DFT results

PBEsol on HSE06 geometries gives a Si dangling bond (backed by one Ge, one O and one Si) with added CH3 (charge 0; 0.2 Å into the amorphous SiO2 from the Si0.75Ge0.25/SiO2 interface at the channel's upper face; nearest its centre are C at 0.2 Å, H at 1.1 Å and H at 1.2 Å) in a stack of HfO2/SiO2 on Si0.75Ge0.25(001) strained to Si (remark: atoms' shifts narrowly missed their lab check; one small model of the interface; the alloy is an ordered stand-in) an initial-state O 1s binding energy shift due to the defect, for a single atom 3.4 Å from the defect centre of 0.08 eV, an initial-state Si 2p binding energy shift due to the defect, for a single atom 3.5 Å from the defect centre of 0.03 eV, a defect-induced initial-state Si 2p binding-energy shift averaged over 4 atoms 3.6 Å from the defect center of 0.04 eV, a defect-induced initial-state Si 2p binding-energy shift averaged over 2 atoms 3.8 Å from the defect center of 0.00 eV, an initial-state Si 2p binding energy shift due to the defect, for a single atom 3.9 Å from the defect centre of 0.01 eV and an initial-state O 1s binding energy shift due to the defect, for a single atom 4.0 Å from the defect centre of 0.03 eV. PBEsol on HSE06 geometries predicts that an O vacancy with added 2 F (charge 0; 0.8 Å into the amorphous HfO2 from the interface; nearest its centre are F at 0.9 Å, F at 1.3 Å and Hf at 1.8 Å) in a stack of amorphous HfO2 on amorphous SiO2 (remark: atoms' shifts narrowly missed their lab check; one small model of the interface; includes a wider rearrangement of the stack) has an initial-state ΔBE(O 1s) due to the defect (single atom, 2nd highest ΔBE of 3 site types 3.6 Å from defect center) of -0.15 eV, an initial-state O 1s core-level shift (CLS) in binding energy due to the defect for a single atom at 3.6 Å from its centre (highest in value of 3 inequivalent sites there) of 0.05 eV, an initial-state Hf 4f binding energy shift due to the defect, for a single atom 3.7 Å from the defect centre of 0.11 eV, an initial-state O 1s binding energy shift due to the defect, for a single atom 4.1 Å from the defect centre of -0.20 eV, an initial-state Si 2p binding energy shift due to the defect, for a single atom 4.1 Å from the defect centre of -0.13 eV and an initial-state Si 2p binding energy shift due to the defect, for a single atom 4.2 Å from the defect centre of 0.51 eV. PBEsol on HSE06 geometries gives an O vacancy (charge +2; 2.8 Å into the amorphous Al2O3 from the interface; nearest its centre are Al at 2.1 Å, O at 2.1 Å and O at 2.3 Å) in a stack of Al2O3/Si(001) interface (remark: atoms' shifts narrowly missed their lab check; one small model of the interface; includes a wider rearrangement of the stack) an initial-state O 1s binding energy shift due to the defect, for a single atom 3.2 Å from the defect centre of 1.43 eV, an initial-state O 1s binding energy shift due to the defect, for a single atom 3.3 Å from the defect centre of 0.57 eV, a defect-induced O 1s XPS binding energy shift in the initial-state approximation for the one atom of the lower-valued of 2 types located 3.4 Å from the center of the defect of 0.47 eV, a defect-induced initial-state O 1s binding-energy shift for one atom 3.4 Å from the defect center (higher-valued of 2 site types at that distance) of 0.67 eV and an initial-state O 1s binding energy shift due to the defect, for a single atom 3.5 Å from the defect centre of 0.89 eV. PBEsol on HSE06 geometries predicts that a Ga dangling bond (backed by three N) with added H (charge +2; 0.3 Å into the amorphous SiO2 from the interface; nearest its centre are O at 1.7 Å, Ga at 1.8 Å and N at 2.0 Å) in a stack of SiO2 on GaN(1-100) (remark: atoms' shifts narrowly missed their lab check; one small model of the interface; the passivant doesn't stay bonded at the defect; a bond of the stack has broken; the defect has rebonded away from its first site) has an initial-state O 1s binding energy shift due to the defect, for a single atom 4.3 Å from the defect centre of 1.36 eV, an initial-state O 1s binding energy shift due to the defect, for a single atom 4.4 Å from the defect centre of 1.06 eV, an initial-state Ga 2p binding energy shift due to the defect, for a single atom 4.5 Å from the defect centre of 0.86 eV, an initial-state Ga 2p binding energy shift due to the defect, for a single atom 4.9 Å from the defect centre of 0.90 eV, an initial-state O 1s binding energy shift due to the defect, for a single atom 5.1 Å from the defect centre of 0.80 eV and an initial-state Ga 2p binding energy shift due to the defect, for a single atom 5.1 Å from the defect centre of 0.98 eV. PBEsol on HSE06 geometries predicts that an O vacancy with added H (charge +1; 0.7 Å into the amorphous SiO2 from the interface; nearest its centre are H at 1.2 Å, O at 1.3 Å and Si at 1.6 Å) in a stack of SiO2 on 4H-SiC(11-20) (remark: atoms' shifts narrowly missed their lab check; one small model of the interface; the passivant doesn't stay bonded at the defect) has an initial-state O 1s binding energy shift due to the defect, for a single atom 1.3 Å from the defect centre of 2.76 eV, an initial-state Si 2p binding energy shift due to the defect, for a single atom 1.6 Å from the defect centre of 1.13 eV, an initial-state Si 2p binding energy shift due to the defect, for a single atom 2.1 Å from the defect centre of 0.50 eV, an initial-state O 1s binding energy shift due to the defect, for a single atom 2.3 Å from the defect centre of 1.27 eV, an initial-state O 1s binding energy shift due to the defect, for a single atom 2.5 Å from the defect centre of 0.80 eV and an initial-state C 1s binding energy shift due to the defect, for a single atom 2.5 Å from the defect centre of 0.99 eV. PBEsol on r2SCAN geometries predicts that an O vacancy (1.7 Å into the monoclinic HfO2(010) from the electrode's outer plane; nearest its centre are Hf at 2.0 Å, Mo at 2.1 Å and Mo at 2.2 Å) in a stack of monoclinic HfO2(010) between Mo(110) electrodes with 5.6 more O per nm² (remark: atoms' shifts narrowly missed their lab check; one small model of the interface) has an initial-state O 1s binding energy shift due to the defect, for a single atom 3.4 Å from the defect centre of 0.00 eV, an initial-state Mo 3d binding energy shift due to the defect, for a single atom 3.7 Å from the defect centre of -0.01 eV, an initial-state O 1s binding energy shift due to the defect, for a single atom 3.7 Å from the defect centre of 0.04 eV, an initial-state O 1s binding energy shift due to the defect, for a single atom 3.8 Å from the defect centre of 0.05 eV and an initial-state Hf 4f binding energy shift due to the defect, for a single atom 3.9 Å from the defect centre of 0.00 eV. PBEsol on r2SCAN geometries gives interstitial N (1.4 Å outside the electrode's outer plane that the polarization points towards; nearest its centre are N at 0.0 Å, Ti at 2.1 Å and Ti at 2.2 Å) in a stack of o-Hf0.5Zr0.5O2 layer with a TiN(111) electrode on each side (remark: atoms' shifts narrowly missed their lab check; one small model of the interface; the stack's own moments are left out) an initial-state O 1s binding energy shift due to the defect, for a single atom 3.6 Å from the defect centre of 0.02 eV. PBEsol on HSE06 geometries gives an O vacancy with added 2 F (charge 0; at the interface; nearest its centre are F at 1.0 Å, F at 1.6 Å and Si at 1.8 Å) in a stack of model 2 of the amorphous SiO2/amorphous InGaZnO4 heterostructure (remark: atoms' shifts narrowly missed their lab check; one small model of the interface) an initial-state O 1s binding energy shift due to the defect, for a single atom 4.0 Å from the defect centre of 0.01 eV, an initial-state In 3d binding energy shift due to the defect, for a single atom 4.1 Å from the defect centre of 0.01 eV, an initial-state O 1s binding energy shift due to the defect, for a single atom 4.2 Å from the defect centre of -0.11 eV, an initial-state Si 2p binding energy shift due to the defect, for a single atom 4.4 Å from the defect centre of -0.14 eV and an initial-state O 1s binding energy shift due to the defect, for a single atom 4.7 Å from the defect centre of 0.01 eV.